Formula, Space group, Theory, Shear modulus [GPa], Young modulus [GPa]
cubic Sc2FeRh, Fm-3m, r2SCAN, 50, 130
monoclinic Cu4ZnMn2O8Te, C2/m, r2SCAN+U, 32, 87